- C11H14OS (P-1): r2SCAN+rVV10 nearest neighbours (C–H) 1.08 Å, nearest neighbours (C–O) 1.22 Å, nearest neighbours (C–C) 1.39 Å, nearest neighbours (C–S) 1.76 Å
- Fe1 N4 Sr1 Zr2 (Cmcm): r2SCAN nearest neighbours (Fe–N) 1.90 Å, nearest neighbours (Zr–N) 2.13 Å, nearest neighbours (Sr–N) 2.59 Å
- Ba5 Br5 Rh1 (C2/m): r2SCAN+rVV10 nearest neighbours (Ba–Rh) 2.82 Å, nearest neighbours (Ba–Br) 3.28 Å
- Ni14ZnIn (Amm2): r2SCAN nearest neighbours (Ni–Ni) 2.43 Å, nearest neighbours (Ni–Zn) 2.49 Å, nearest neighbours (Ni–In) 2.50 Å
- C22H12Br4FeO2S16 (P1): r2SCAN+rVV10 nearest neighbours (H–C) 1.08 Å, nearest neighbours (C–O) 1.22 Å, nearest neighbours (C–C) 1.34 Å, nearest neighbours (C–S) 1.72 Å, nearest neighbours (Fe–Br) 2.35 Å
- Au1 H4 Li1 Rb2 (Fddd): r2SCAN nearest neighbours (Au–H) 1.78 Å, nearest neighbours (Li–H) 1.92 Å, nearest neighbours (Rb–H) 3.14 Å
- Eu1 Nb2 O6 (Pnma): r2SCAN nearest neighbours (Nb–O) 1.90 Å, nearest neighbours (Eu–O) 2.49 Å
- RuP4 (C2/c): r2SCAN nearest neighbours (P–P) 2.17 Å, nearest neighbours (Ru–P) 2.30 Å
- VPd4Au3 (I4/mmm): r2SCAN nearest neighbours (Pd–Au) 2.74 Å, nearest neighbours (V–Pd) 2.74 Å
- Ca2 H7 K3 (I4/mmm): r2SCAN nearest neighbours (Ca–H) 2.21 Å, nearest neighbours (K–H) 2.68 Å
- C11H12N2OS (P-1): r2SCAN+rVV10 nearest neighbours (H–N) 1.03 Å, nearest neighbours (C–H) 1.08 Å, nearest neighbours (C–O) 1.22 Å, nearest neighbours (C–N) 1.31 Å, nearest neighbours (C–C) 1.39 Å, nearest neighbours (C–S) 1.73 Å
- Ni5 Sb1 Se2 (I4/mmm): r2SCAN+rVV10 nearest neighbours (Ni–Se) 2.32 Å, nearest neighbours (Ni–Ni) 2.58 Å, nearest neighbours (Ni–Sb) 2.58 Å
- PrO(NO3) (Aem2): r2SCAN+rVV10 nearest neighbours (N–O) 1.20 Å, nearest neighbours (Pr–O) 2.35 Å
- Au3 Ba2 Ga4 Sb1 (P-4m2): r2SCAN nearest neighbours (Au–Ga) 2.61 Å, nearest neighbours (Ga–Sb) 2.81 Å, nearest neighbours (Ba–Ga) 3.52 Å
- C8H28AgBiBr8N4 (P-1): r2SCAN+rVV10 nearest neighbours (N–H) 1.02 Å, nearest neighbours (C–H) 1.09 Å, nearest neighbours (H–Br) 2.28 Å, nearest neighbours (Ag–Br) 2.64 Å, nearest neighbours (Bi–Br) 2.85 Å
- Ga1 Ir4 La2 Sn3 (P-4m2): r2SCAN nearest neighbours (Ir–Ga) 2.61 Å, nearest neighbours (Ir–Sn) 2.61 Å, nearest neighbours (La–Ir) 3.38 Å
- Ta5VPt2 (P-4m2): r2SCAN nearest neighbours (Ta–V) 2.54 Å, nearest neighbours (Ta–Ta) 2.57 Å, nearest neighbours (Ta–Pt) 2.83 Å
- Ge1 Si1 Ti1 (Fdd2): r2SCAN nearest neighbours (Ge–Si) 2.57 Å, nearest neighbours (Ti–Si) 2.58 Å
- Au1 Bi2 F12 (P-1): r2SCAN+rVV10 nearest neighbours (Bi–F) 1.97 Å, nearest neighbours (Au–F) 2.09 Å
- Ir3 Zn1 (Imm2): r2SCAN nearest neighbours (Ir–Zn) 2.63 Å, nearest neighbours (Ir–Ir) 2.66 Å
- C2 N10 Sr11 (P42/mnm): r2SCAN nearest neighbours (C–N) 1.23 Å, nearest neighbours (Sr–N) 2.45 Å
- CeCo4B (P6/mmm): r2SCAN nearest neighbours (Co–B) 2.03 Å, nearest neighbours (Co–Co) 2.43 Å, nearest neighbours (Ce–Co) 2.89 Å
- B1 Fr1 O2 (R-3c): r2SCAN nearest neighbours (B–O) 1.32 Å, nearest neighbours (Fr–O) 3.07 Å
- B3 Bi1 Cd4 O10 (Cm): r2SCAN nearest neighbours (B–O) 1.37 Å, nearest neighbours (Cd–O) 2.25 Å, nearest neighbours (Bi–O) 2.30 Å